Computed values

Mo2Co5Ru [Amm2] | DFT (PBEsol) | atomic volume: 11.6 A^3/atom
In2AsSb [P4/nmm], started as Pmmn | hybrid DFT (HSE06) (remark: doubtful: it includes the strain energy of another functional's geometry) | E_f: -0.03 eV per atom